First-principles data

## MnMo (Pm-3m, no. 221)
GGA-PBEsol results
density of states within about 0.2 eV of the Fermi level: 1.407 states/eV per atom
mean Fermi velocity: 3.515 10⁵ m/s

## LaAu2Si2 (I4/mmm, no. 139), -0.5% equibiaxial strain in (001)
MS2 results
density of states within about 0.2 eV of the Fermi level: 0.260 states/eV per atom

## Ti3Co3Si2Ge (P-6, no. 174), +2% equibiaxial strain in (0001)
GGA-PBEsol results
density of states within about 0.2 eV of the Fermi level: 0.860 states/eV per atom
spin polarisation near the Fermi level: 8.07 %
largest spin moment on one atom: 0.325 μB
energy relative to the unstrained cell: 7.256 meV/atom
mean in-plane stress, positive in tension: 3.863 GPa

## FeCoNi2 (Pmm2, no. 25), +1% axial strain in the [001] direction
LDA results
density of states within about 0.2 eV of the Fermi level: 1.103 states/eV per atom
mean Fermi velocity: 2.497 10⁵ m/s
spin polarisation near the Fermi level: -66.24 %
largest spin moment on one atom: 2.583 μB
energy relative to the unstrained cell: 0.936 meV/atom
uniaxial stress, positive in tension: 2.921 GPa

## SiAl6 (C2/m, no. 12), at the lattice parameters of GaAl6
revPBE+D3(BJ) results
remark: doubtful: the k-mesh, or the interpolation on it, may be too coarse
density of states within about 0.2 eV of the Fermi level: 0.397 states/eV per atom

## NiAgCu4 (R-3m, no. 166)
WC results
density of states within about 0.2 eV of the Fermi level: 0.470 states/eV per atom

## TaN (P-62m, no. 189), -0.75% equibiaxial strain in (10-10)
r²SCAN results
density of states within about 0.2 eV of the Fermi level: 0.084 states/eV per atom
energy relative to the unstrained cell: 2.827 meV/atom
mean in-plane stress, positive in tension: -5.126 GPa

## Li2PbSnS5 (P3m1, no. 156)
rSCAN results
density of states within about 0.2 eV of the Fermi level: 0.248 states/eV per atom